First-principles data

At the PET-OMAD-S (machine-learned potential) level, orthorhombic TaHf3CN3 (space group Pmm2) shows a lowest optical-branch frequency at the BZ center (negative for an imaginary mode) of 107.5 cm⁻¹.